Simulation summary

formula & symmetry & system & functional & remark & result \\
\hline
Ti3ZrN2 & Amm2 & neutral titanium monovacancy (site 2 of 2), 24 atoms/cell & DFT-LDA & - & density of states within about 0.4 eV of the Fermi level 0.645 states/eV per atom \\
CoCu3In6 & P3m1 & (11-20) surface, 8.9 Å film & r²SCAN & - & surface energy 0.76 J/m² \\
CuPt3Ca2As4 & C222 & lead dopant on an arsenic site (site 2 of 3), 1 of 12 replaced & optB88-vdW & - & density of states within about 0.4 eV of the Fermi level 0.381 states/eV per atom \\
HfP2O6ClF & P3m1 & - & HSE12s & - & hole mass (harmonic mean over directions) 2.830 m_e \\
SnPd5 & R32 & neutral tin monovacancy, 24 atoms/cell & r²SCAN & - & density of states within about 0.4 eV of the Fermi level 1.072 states/eV per atom \\
Zn5Pd4Zr & P4/mmm & neutral zirconium monovacancy, 40 atoms/cell & r²SCAN & - & density of states within about 0.4 eV of the Fermi level 0.433 states/eV per atom \\
CdAg2SiS3Se & Cm & arsenic dopant on a selenium site, 1 of 4 replaced & r²SCAN & - & lattice constant a 8.028 Å; lattice constant b 7.831 Å; lattice constant c 7.067 Å; mean distance from the doped site to its nearest neighbour 2.332 Å; change in volume per atom -0.222 % \\
MoHf5N6 & P-62m & (10-10) facet, 13.8 Å thick film & HLE17 & - & density of states within about 0.2 eV of the Fermi level 0.402 states/eV per atom \\
AISe (AgInSe2) & R-3m & beryllium dopant on an indium site, 1 of 7 replaced & GGA-PBEsol & - & density of states within about 0.4 eV of the Fermi level 0.322 states/eV per atom \\
Al2Ga3Sc3N8 & P-4 & neutral scandium antisite on the gallium site (site 2 of 2), pure-element reservoirs, 32-atom supercell & revTPSS & doubtful: it includes the strain energy of another functional's geometry & formation energy -1.79 eV \\
calcium metastannate (CaSnO3) & Pnma & phosphorus dopant on an oxygen site (next to 2 Ca and 2 Sn), 1 of 24 replaced & HSE & - & lattice constant a 5.683 Å; lattice constant b 8.082 Å; lattice constant c 5.577 Å; mean distance from the doped site to its 4 nearest neighbours 2.546 Å; change in volume per atom 3.865 % \\
ScHf5Si4 & P4/m & neutral Hf vacancy (6-fold site), 40-atom cell, from the pure elements & r²SCAN+SOC & doubtful: it includes the strain energy of another functional's geometry & formation energy 3.78 eV \\